First-principles data

Ge2SiN4(0 1 0) slab [P21/m], 7.5 Å thick film by HSE06@PBE => VBM depth below vacuum 6.71 eV